Compound	System	Method	Remark	Result
glassy InGaZnO4	O atom (bonded to 1 In and 2 Ga; 3.87 Å from the defect) at an O vacancy (charge +2; the missing O was bonded to 3 In and 1 Zn; nearest metals Zn at 1.7 Å, In at 2.2 Å, In at 2.3 Å, Ga at 3.1 Å and Ga at 3.3 Å)	DFT-r2SCAN	such values missed their lab check; a learned potential made the glass; includes a lasting rearrangement of the glass	¹⁷O NMR quadrupolar coupling parameter C_Q 3.94 MHz; quadrupolar asymmetry parameter η_Q 0.13
a-InGaZnO (In:Ga:Zn = 1:3:6)	O atom (of a hydroxyl; neighbours Zn at 2.00 Å (which has 4 O), Zn at 2.12 Å (5 O), Zn at 2.19 Å (5 O); H at 0.990 Å; 0.99 Å from the defect) at interstitial H (charge +1; as a hydroxyl; nearest metals Zn at 2.4 Å, Zn at 2.5 Å, Zn at 2.6 Å, Zn at 2.8 Å and Zn at 2.9 Å)	DFT-r2SCAN	such values missed their lab check; a learned potential made the glass; includes a lasting rearrangement of the glass	¹⁷O NMR quadrupolar coupling parameter C_Q -4.41 MHz; quadrupolar asymmetry parameter η_Q 0.04
glassy In2O3	O atom (bonded to 3 In; 3.96 Å from the defect) at interstitial H (charge -1; as a hydroxyl; nearest metals In at 2.3 Å, In at 2.6 Å, In at 2.7 Å, In at 2.8 Å and In at 3.0 Å)	HSE06 on r²SCAN geometries	such values missed their lab check; a learned potential made the glass; it may ionize in a larger cell; metals trap two of the electrons, and in HSE06 such forms are almost never as stable as charge +1; includes a lasting rearrangement of the glass	¹⁷O NMR quadrupolar coupling parameter C_Q -3.47 MHz
a-InGaO (In:Ga = 1:1)	O atom (bonded to 2 In and 1 Ga; 3.80 Å from the defect) at interstitial H (charge -1; as H on metal; nearest metals Ga at 1.6 Å, Ga at 2.0 Å, Ga at 2.8 Å, In at 3.2 Å and In at 3.2 Å)	LAK on r²SCAN geometries	such values missed their lab check; a learned potential made the glass; usually not the lowest form at this charge	¹⁷O NMR quadrupolar coupling parameter C_Q 4.68 MHz
amorphous In-Ga-Zn oxide (In:Ga:Zn = 2:1:2)	O atom (bonded to 3 In and 1 Ga; 3.97 Å from the defect) at interstitial H (charge +1; as a hydroxyl; nearest metals Zn at 2.4 Å, In at 2.5 Å, Ga at 2.5 Å, Ga at 2.5 Å and Zn at 2.6 Å)	LAK on r²SCAN geometries	such values missed their lab check; a learned potential made the glass	¹⁷O NMR quadrupolar coupling parameter C_Q 2.41 MHz
a-InGaZnO (In:Ga:Zn = 2:3:1)	O atom (bonded to 2 In and 1 Ga at 1.83 to 2.11 Å), defect-free, melt-quenched sample 2	HSE06 on r²SCAN geometries	such values missed their lab check; a learned potential made the glass	¹⁷O NMR quadrupolar coupling parameter C_Q 5.78 MHz
a-InZnO (In:Zn = 1:1)	O atom (bonded to 1 In and 3 Zn; to 2 In and 3 Zn without the defect; 2.41 Å from the defect) at an O vacancy (charge +2; the missing O was bonded to 2 In and 2 Zn; nearest metals Zn at 2.1 Å, In at 2.3 Å, In at 2.5 Å, Zn at 3.0 Å and Zn at 3.1 Å)	LAK on r²SCAN geometries	such values missed their lab check; a learned potential made the glass; the sign means little, as η is near 1	¹⁷O NMR quadrupolar coupling parameter C_Q -1.20 MHz
amorphous In-Zn oxide (In:Zn = 1:3)	O atom (bonded to 2 In and 2 Zn; 3.41 Å from the defect) at an O vacancy (charge 0; the missing O was bonded to 1 In and 3 Zn; nearest metals Zn at 1.7 Å, Zn at 1.9 Å, In at 2.2 Å, Zn at 2.4 Å and Zn at 3.1 Å)	DFT-r2SCAN	such values missed their lab check; a learned potential made the glass; it may ionize in a larger cell	¹⁷O NMR quadrupolar coupling parameter C_Q 0.85 MHz; quadrupolar asymmetry parameter η_Q 0.71
a-InGaZnO (In:Ga:Zn = 5:1:3)	O atom (bonded to 2 In and 2 Zn; 2.71 Å from the defect) at an O vacancy holding two H (charge 0; as two H on metals; the missing O was bonded to 3 In and 1 Ga; nearest metals Ga at 1.9 Å, In at 2.3 Å, In at 2.3 Å, In at 2.4 Å and In at 3.5 Å)	HSE06 on r²SCAN geometries	such values missed their lab check; a learned potential made the glass	¹⁷O NMR quadrupolar coupling parameter C_Q 2.88 MHz
a-InGaZnO (In:Ga:Zn = 3:1:1)	O atom (bonded to 2 In and 2 Ga at 1.84 to 2.51 Å), defect-free, melt-quenched sample 4	r²SCAN with semicore states	such values missed their lab check; a learned potential made the glass	¹⁷O NMR quadrupolar coupling parameter C_Q 3.13 MHz
a-GaZnO (Ga:Zn = 5:1)	O atom (bonded to 2 Ga and 1 Zn at 1.83 to 1.98 Å), defect-free, melt-quenched sample 1	r²SCAN with semicore states	such values missed their lab check; a learned potential made the glass	¹⁷O NMR quadrupolar coupling parameter C_Q 4.65 MHz
a-InGaZnO (In:Ga:Zn = 2:1:1)	O atom (bonded to 2 In and 1 Ga; to 2 In and 1 Zn without the defect; 2.33 Å from the defect) at an O vacancy (charge +2; the missing O was bonded to 1 In and 2 Ga; nearest metals In at 2.1 Å, Ga at 2.6 Å, Ga at 2.7 Å, Zn at 3.2 Å and In at 3.3 Å)	HSE06 on r²SCAN geometries	such values missed their lab check; a learned potential made the glass	¹⁷O NMR quadrupolar coupling parameter C_Q 6.77 MHz
a-InGaZnO (In:Ga:Zn = 4:2:3)	O atom (bonded to 2 In and 1 Zn; 2.92 Å from the defect) at an O vacancy holding one H (charge +1; as H on metal; the missing O was bonded to 1 In, 1 Ga and 2 Zn; nearest metals Ga at 1.7 Å, Zn at 2.1 Å, In at 2.5 Å, Zn at 2.8 Å and Zn at 3.5 Å)	LAK on r²SCAN geometries	such values missed their lab check; a learned potential made the glass	¹⁷O NMR quadrupolar coupling parameter C_Q 4.38 MHz
a-InGaZnO (In:Ga:Zn = 1:4:1)	O atom (bonded to 4 Ga; 3.91 Å from the defect) at interstitial H (charge -1; as H on metal; nearest metals In at 1.9 Å, In at 2.0 Å, Zn at 2.8 Å, In at 2.9 Å and Ga at 3.2 Å)	DFT-r2SCAN	such values missed their lab check; a learned potential made the glass; usually not the lowest form at this charge	¹⁷O NMR quadrupolar coupling parameter C_Q 4.23 MHz; quadrupolar asymmetry parameter η_Q 0.17
amorphous In-Zn oxide (In:Zn = 2:1)	O atom (bonded to 3 In and 1 Zn; to 4 In and 1 Zn without the defect; 3.99 Å from the defect) at an O vacancy (charge 0; the missing O was bonded to 3 In; nearest metals In at 1.7 Å, In at 1.8 Å, In at 2.8 Å, In at 3.3 Å and In at 3.7 Å)	DFT-r2SCAN	such values missed their lab check; a learned potential made the glass	¹⁷O NMR quadrupolar coupling parameter C_Q 2.49 MHz; quadrupolar asymmetry parameter η_Q 0.54
a-GaZnO (Ga:Zn = 1:5)	O atom (bonded to 1 Ga and 3 Zn; 3.42 Å from the defect) at an O vacancy holding one H (charge -1; as H on metal; the missing O was bonded to 4 Zn; nearest metals Zn at 1.4 Å, Zn at 1.6 Å, Zn at 1.8 Å, Zn at 2.2 Å and Zn at 3.6 Å)	DFT-r2SCAN	such values missed their lab check; a learned potential made the glass; metals trap two of the electrons, and in HSE06 such forms are almost never as stable as charge +1	¹⁷O NMR quadrupolar coupling parameter C_Q -2.69 MHz; quadrupolar asymmetry parameter η_Q 0.66